Calculated properties

| formula | space group | system | functional | E_strained − E_unstrained [meV atom⁻¹] | half-trace of the in-plane stress tensor (compression negative) [GPa] |
|---|---|---|---|---|---|
| TiSnS4 | P-3m1 | +1.5% biaxial strain in the (0001) plane | rev-vdW-DF2 | 4.362 | 2.216 |
| Ag2O3 | Fdd2, no. 43 | under biaxial strain of -1% in the (100) plane | GGA-PBEsol | 1.289 | -1.685 |